First-principles data

β-Si3N4(0001) with 6.0 NH2 and 6.0 NH per nm², Sn atom (in C6H18N3Sn; bonded to 3 N, and to N of the surface) of the adsorbed product of the step N-H* + Sn(NMe2)4 → N-Sn(NMe2)3* + HNMe2, coverage 0.67 per nm² / r2SCAN ΔSCF on r2SCAN+rVV10 geometries (remark: its lab check passed, but had no case like this; its calibration, in a metal, may not carry over; the product may have lower forms) / core-level Sn 3d5/2 binding energy (from the vacuum level of the adsorbate-free surface, calibrated to one measured line) 490.61 eV
otherwise H-terminated Si(001)-2×1, band of the antisymmetric deformation of SiH3 bonded to Ge (mixed with the antisymmetric deformation of SiH3 bonded to Si; 2 modes per cell) at the reacting site after the step Si2H6(g) → SiH3* + SiH3* (at the two atoms of one dimer (bare Si and bare Ge)), slab model with a cell area of 2.4 nm² / PBEsol (remark: not checked against measurements; the product may have lower forms) / infrared intensity (per cell, field normal to the surface) 6.1 km/mol
amorphous SiO2 (low density), one CH4 molecule, most stable site in a single supercell, center 3.45 Å from the nearest unperturbed host atom, shortest guest–host distance d(H–O) = 2.72 Å, static / r2SCAN+rVV10 (remark: the glass is a bond-switching model) / harmonic wavenumber of the guest with the glass held still (7th highest mode) 1310 cm-1 / harmonic wavenumber of the guest with the glass held still (8th highest mode) 1310 cm-1 / harmonic wavenumber of the guest with the glass held still (9th highest mode) 1310 cm-1 / harmonic wavenumber of the guest with the glass held still (10th highest mode) 160 cm-1 / harmonic wavenumber of the guest with the glass held still (11th highest mode) 140 cm-1 / harmonic wavenumber of the guest with the glass held still (12th highest mode) 90 cm-1
3C-SiC (F-43m) with N on 0.926% of the Si sites (4.5×10²⁰ cm⁻³), periodic array of neutral dopants, at the undoped r2SCAN lattice, site symmetry 3m / r²SCAN (remark: not checked against measurements) / mean linear lattice strain if the cell were freed -0.081 % / linear lattice strain per dopant density -1.80 Å³ / calculated change in the band gap from the dopants' lattice strain alone -0.002 eV
amorphous InGaZnO4 with a low mass density of 5.53 g cm⁻³, In atom (bonded to 5 O and 1 H; to 6 O without the defect; 2.15 Å from the defect) at an O vacancy holding one H (charge +1; as H on metal; the missing O was bonded to 1 In and 2 Ga; nearest metals Ga at 1.7 Å, In at 2.2 Å, Ga at 2.5 Å, Zn at 3.0 Å and Ga at 3.5 Å) / r²SCAN (remark: not checked against measurements; a learned potential made the glass; without the cell's charged background, about 0.2 eV higher per unit of positive charge; with the core hole its sign may differ) / initial-state In 1s binding-energy shift (relative to its element's mean in the defect-free film) 0.36 eV / initial-state In 1s binding-energy shift (relative to the same atom without the defect) 0.41 eV
reaction Ru(C6H6)(tmm)* → Ru(CH2C(CH)CH2)(C6H6)* + H* on Ru(0001), tmm: trimethylenemethane / rev-vdW-DF2 (remark: this method puts whole depositions too far uphill) / reaction energy (each species adsorbed separately) -2.59 eV
clean tungsten (110) surface, reaction TaCl5 → TaCl4* + Cl* at a full inhibitor layer of (dimethylamino)trimethylsilane (bound by SiMe3(NMe2) → SiC5H14N* + ½ H2; 2.0 per nm²), 1.48 nm² periodic slab model / rev-vdW-DF2//r2SCAN+rVV10 (remark: not checked against measurements; the inhibitors move aside, over an unknown barrier) / reaction energy (from the separated reactants to the adsorbed products) -3.00 eV
a free-standing (100) film of 6 cation layers cut from polar orthorhombic (Pca21) ZrO2, polar axis c, with 1 × (O replaced by 2 Cl) on each face per 26 Å² cell / one-shot HSE06 on r2SCAN+rVV10 orbitals and geometries (remark: not checked against measurements; the k-mesh can miss a band edge) / electron affinity (from the bulk band edge, mean of both faces) 3.67 eV
α-Al2O3(0001), hydroxylated, 15.3 bridging OH groups/nm², reaction O-H* + Ir(acac)3 → O-Ir(acac)2* + Hacac (first ligand exchange), 1.37 nm² simulation cell / HSE06-D3(BJ)//r2SCAN+rVV10 (remark: not checked against measurements; a structure isn't fully relaxed) / adsorption energy before reaction (negative if bound) -1.20 eV / reaction energy (from the separated reactants to the separated products) 1.69 eV / reaction energy (from the separated reactants to the separated products, at the best site found) 0.48 eV / reaction energy (from the separated reactants to the adsorbed products, before desorption) 0.19 eV
F⁻-induced rupture of the Si–Si bond in the model SiGe cluster SiH2(OH)-Si(GeH3)3 in water, associative pathway, 3 additional explicit waters, etchant concentration 1 mol/L / PBE0-D3(BJ)/SMD//B3LYP-D4 (remark: this method missed its lab check) / Gibbs energy barrier at 25 °C (largest rise from the reactants or any minimum reached first) 46.0 kJ/mol / log10 of the Eyring rate per bond in s⁻¹ (25 °C, 1 mol/L of etchant) 4.7
H-passivated Si(001)-2×1, except at the reaction site, with a single subsurface Sb atom just below that site, reaction Cl* + H* → HCl(g) (recombinative desorption) at neighbouring atoms of two dimers in one row (Si-Cl and Si-H), 2.36 nm² simulation cell / transition-state theory on HSE06-D3(BJ)//r2SCAN+rVV10 (remark: r2SCAN+rVV10 missed its lab check on barriers; the products lie above the transition state) / log10 of the rate constant of crossing the barrier in s⁻¹ (400 °C) 0.0 / log10 of the rate constant of crossing the barrier in s⁻¹ (600 °C) 3.1 / log10 of the rate constant of crossing the barrier in s⁻¹ (800 °C) 5.1 / log10 of the rate constant of crossing the barrier in s⁻¹ (1000 °C) 6.4
gaseous OPh⁻, singlet, anion of: phenoxyl radical / ωB97X-D3(BJ) / zero-point energy 2.472 eV
interstitial H near the interface of pseudomorphic Ge on Si(001), 2.7 Å into the Si from interface 1, bonded to 1 Ge + 1 Si at charge +1, bonded to 1 Si at charge -1 / HSE06 (remark: one site in one model) / net spin moment (charge state -1) 0.00 μB / length of the H atom's shortest bond, to Si (charge state -1) 1.653 Å / intrinsic atomic orbital (IAO) charge of the H atom (charge state -1) -0.23 e
gaseous CH2Cl⁺, singlet, cation of: chloromethyl radical / ωB97X-D3(BJ) / C-H distance (center to ligand) 1.091 Å / C-Cl distance 1.586 Å / Cl-C-H angle 119 degrees / H-C-H angle 121 degrees
HCN adsorbed on Si-terminated ZrSi2(021) (axes c < a < b) / optB88-vdW//rev-vdW-DF2 (remark: the same calculation in rev-vdW-DF2 missed its lab check on binding energies) / harmonic free energy of adsorption at 10 Pa (200 °C) -0.52 eV / harmonic free energy of adsorption at 10 Pa (300 °C) -0.26 eV / harmonic free energy of adsorption at 10 Pa (400 °C) 0.00 eV
a shorted capacitor of tetragonal (P4mm) KNbO3 (001) between Au(001) electrodes, 17 cation planes thick, ending in KO, fcc Au strained to fit the film, abrupt single-domain model / r2SCAN+rVV10 (remark: not checked against measurements; a band edge is near the Fermi level in r2SCAN+rVV10, so carriers may spill into the film) / out-of-plane polarization in the film's middle as a share of the bulk's 85 %
one F atom replacing one O atom in amorphous In-Ga-Zn oxide (In:Ga:Zn atomic ratio 1:3:2), O position, pre-defect bond distances (Å): 1.84 (Ga), 1.98 (Zn), 2.01 (Ga), 2.16 (Zn) / r²SCAN (remark: a learned potential made the glass; not checked against measurements; one site in one model) / reaction energy of filling the O vacancy (negative if favourable) (from ½F2, charge 0 when empty and +1 when filled, Fermi level at the conduction band minimum) -4.23 eV / reaction energy of filling the O vacancy (negative if favourable) (from ½F2, charge +2 when empty and +1 when filled, Fermi level at the conduction band minimum) -3.96 eV
BCl3 adsorbed on bare bixbyite Y2O3(111), coverage 0.52 per nm², intact / ωB97M-V//r2SCAN+rVV10 (remark: not checked against measurements; at best metastable, as a reacted form is lower in r2SCAN+rVV10) / adsorption energy (negative if bound) -3.55 eV
amorphous Ta2O5 surface with an OH density of 4.7 nm⁻², reaction MoCl5 → MoCl4* + Cl* at a full inhibitor layer of (dimethylamino)trimethylsilane (bound by SiMe3(NMe2) + H* → SiC3H9* + C2H7N; 3.9 per nm²), less one molecule per cell,, 1.27 nm² supercell, gas pressure 10 Pa / transition-state theory on r2SCAN+rVV10 (remark: not checked against measurements; a higher saddle may lie on the way; a product has no bond to the surface, and might desorb; an unconfirmed saddle; one patch of a glass that a learned potential made; the product can fall back, so it assumes a further step that takes 1 s; the slab has a lower form; with estimated vibrations) / log10 of the net rate per site in s⁻¹, ignoring competing reactions (250 °C) -3.3 / log10 of the net rate per site in s⁻¹, ignoring competing reactions (400 °C) -5.4 / log10 of the net rate per site in s⁻¹, ignoring competing reactions (550 °C) -6.8
wurtzite-type AlN with calcium substituted on 8.33% and zirconium on 8.33% of the cation sites, (0001) film, +3% biaxial strain, one Al40Ca4Zr4N48 SQS / PBEsol (remark: not checked against measurements) / longitudinal sound speed along c at open circuit 8.66 km/s
Cl_i defect in amorphous Ga-Zn oxide, cation ratio Ga:Zn = 1:5, at a site hosting a chloride anion at q = -1, Cl coordinated to two Zn (2.29 Å, 2.41 Å), EF = EC, ½Cl2 reference / HSE06 (relaxed in HSE06) (remark: a learned potential made the glass; not checked against measurements; one site in one model) / formation energy (charge -1) -1.85 eV
aqueous oxidation of the Si-B bond of Si(OH)3-BH3⁻ (a cluster model of boron-doped silicon) by peracetic acid, microsolvated by 3 additional waters, 1 mol/L etchant, concerted oxidation / PBE0-D3(BJ)/SMD//B3LYP-D4 (remark: this method missed its lab check) / Gibbs energy barrier at 25 °C (largest rise from the reactants or any minimum reached first) 87.9 kJ/mol / log10 of the Eyring rate per bond in s⁻¹ (25 °C, 1 mol/L of etchant) -2.6
reaction Ir(Me-amd)* → Ir(CH3NC(CH3)NCH2)* + H* on Ir(111), Me-amd: N,N'-dimethylacetamidinate / harmonic transition-state theory on r2SCAN+rVV10//rev-vdW-DF2 (remark: the same calculation in rev-vdW-DF2 missed its lab check on barriers) / log10 of the forward rate constant in s⁻¹ (200 °C) 5.0 / log10 of the forward rate constant in s⁻¹ (300 °C) 6.1 / log10 of the forward rate constant in s⁻¹ (400 °C) 6.9 / log10 of the backward rate constant in s⁻¹ (300 °C, per site at unit coverages) 3.6
MgAl2O4 spinel (space group Fd-3m), As on Al's site / G₀W₀@r2SCAN + r2SCAN relaxation energies (remark: the host's gap may be too narrow; not converged with the cell's size; not checked against measurements) / transition level above valence band (+2/0) 4.42 eV / transition level above valence band (0/-2) 7.00 eV
gas-phase dissociative ionization e⁻ + CuF(dmap) → CuF + dmap⁺ (rearranged) + 2 e⁻, dmap: 1-dimethylamino-2-propoxo / PBE0-D3(BJ)//ωB97X-D3(BJ) (remark: not checked against measurements) / thermochemical threshold energy at 0 K 8.37 eV
amorphous In-Ga-Zn oxide (In:Ga:Zn = 2:1:2), O atom (neighbours Zn at 2.00 Å (which has 4 O), In at 2.05 Å (6 O), In at 2.09 Å (5 O)), defect-free, quenched sample 3, 1 eV broadening, energy scale calibrated to ZnO's measured peak / r2SCAN with a full core hole (remark: not checked against measurements; a learned potential made the glass) / peak cross-section of the O K-edge absorption (1st of 3 peaks) 0.66 Mb / peak cross-section of the O K-edge absorption (2nd of 3 peaks) 0.70 Mb / peak cross-section of the O K-edge absorption (3rd of 3 peaks) 0.78 Mb
initially bare monoclinic HfO2(-111), then modified (O replaced by 2 F: 0.8 per nm²), recoil ejection of HfF from the surface, kick along the outward normal to the group HfF as a whole with ligands that it shared with its neighbours, which has 5 Hf-O, 1 Hf-F and 1 F-Hf bonds to the surface and whose Hf lies 1.23 Å below the highest atom, 1.31 nm² cell at 0 K, one trajectory after a recoil of 19.28 eV / r2SCAN molecular dynamics (remark: may be off, as the trajectory didn't conserve energy well) / largest displacement in the slab (as the HfF2O comes clear) 1.28 Å
aqueous cleavage of the Ti-N bond of Ti(NH2)3-NHTi(NH2)3 (a cluster model of a nitrogen-rich nitride of Ti) by HO2⁻ (keeping its O-O bond), 3 extra explicit H2O, [etchant] = 1 M, direct route, no adduct / LC-ωPBE-D3(BJ)/SMD//B3LYP-D4 (remark: this method missed its lab check; includes the metal's uptake of water; the metal may hold too few waters; forms with a further bridge, which can be much lower, were left out) / Gibbs energy of the reactant complex relative to the separated reactants (25 °C) -305.7 kJ/mol / Gibbs energy of the transition state relative to the separated reactants (Ti-O forms and Ti-N breaks, 25 °C) -264.9 kJ/mol / Gibbs energy of the product complex relative to the separated reactants (25 °C) -341.4 kJ/mol
surface reaction HI(ads) → H(ads) + I(ads) on Al-terminated Al3Ti(110) / harmonic transition-state theory on rev-vdW-DF2 (remark: this method missed its lab check on barriers; the saddle has no imaginary mode on a rigid slab) / log10 of the forward rate constant in s⁻¹ (200 °C) 12.6 / log10 of the forward rate constant in s⁻¹ (300 °C) 12.4 / log10 of the forward rate constant in s⁻¹ (400 °C) 12.4 / log10 of the backward rate constant in s⁻¹ (300 °C, per site at unit coverages) 0.9 / log10 of the reaction probability per collision from the gas (300 °C) -0.1
titanium-doped tetragonal-phase HfO2 (P42/nmc), doping level 6.25% of cation sites, epitaxially strained to the (111) plane of the polar phase at -1% biaxial strain, in its own lowest-energy orientation, single Hf30Ti2O64 SQS / HSE06 on r2SCAN+rVV10 geometries (remark: not checked against measurements; the tetragonal cell is distorted, and is tetragonal only on average) / calculated band gap (counting any defect levels) 5.1 eV
ZnS (space group F-43m), coherent twin boundary on (111), a rotation twin, under 2% tensile biaxial strain in the plane, repeated every 34 Å / TASK on r2SCAN geometries (remark: not checked against measurements; a shift away from the gap comes only from the repetition) / calculated band gap narrowing -0.018 eV / valence band edge relative to the perfect crystal's -0.005 eV / conduction band edge relative to the perfect crystal's 0.012 eV
two-atom system of uncharged Sr and Tc in free space, most stable electronic state found, E = 0 for the dissociated atoms / scalar-relativistic ωB97M-V (remark: not checked against measurements) / interaction energy (1.3 Å apart) 48.89 eV / interaction energy (1.4 Å apart) 30.66 eV / interaction energy (1.5 Å apart) 18.95 eV / interaction energy (1.6 Å apart) 11.48 eV / interaction energy (1.8 Å apart) 4.074 eV / interaction energy (2 Å apart) 1.356 eV